Computed values

Ra2Be4As3P (Amm2) | r2SCAN | E_form: -0.74 eV atom⁻¹